Simulation summary

Within Boltzmann equation in PET-MAD, on a structure that the potential relaxed and DFT didn't, ZnGa2SiN4 [I-42m] (temperature: 300) is found to have a relative coherence contribution to the lattice thermal conductivity at room temperature (BTE, machine-learned potential) of 0.21 %, a fractional four-phonon scattering rate Γ4/Γ_tot of heat-carrying phonons at room temperature from the Boltzmann transport equation (BTE) using an ML interatomic potential of 3.3 %, a phonon mean free path at 50% cumulative lattice thermal conductivity at room temperature (BTE, machine-learning potential) of 378.8 nm, an a-axis lattice thermal conductivity at room temperature (BTE, machine-learned potential) of 76.39 W m-1 K-1, a BTE-calculated LTC along the b axis at room temperature using a machine-learning force field (MLFF) of 76.39 W m-1 K-1 and a κL,c(300 K) from MLIP + phonon BTE of 69.89 W m-1 K-1.
Within optB86b-vdW, Y2Te3 [P42/mmc] is found to have a mean atomic volume of 30.7 Å^3/atom.
WNpO₆ [I4/m] was studied in r2SCAN+U, where its net magnetization equals 0.00 μB per atom.
Sc₂SiSe [I4₁/amd] was studied in Meep, on r2SCAN+rVV10, where its WGP extinction ratio at λ = 365 nm equals 23.6 dB and its transmittance of the wire-grid polarizer at 365 nm equals 65 %.
Ti2InP [P63/mmc] was studied in r²SCAN, where its net magnetization equals 0.00 μB per atom.
NbBaO₃ [P6₃/mmc] was studied in r2SCAN+rVV10, where its mass density equals 6.58 g/cc, its E_hull (compound itself excluded from the hull) equals 46 meV atom⁻¹, its E_coh equals 6.65 eV/atom and its total density of states (TDOS) at EF equals 0.22 per eV per atom.
BaTeF₆ [P2₁/c] was studied in r2SCAN+rVV10, where its modulus of elasticity in shear equals 20 GPa and its Young modulus equals 52 GPa.
Within r²SCAN, Mg₂CaP₂ [Pnma] is found to have a net magnetization of 0.00 μB per atom.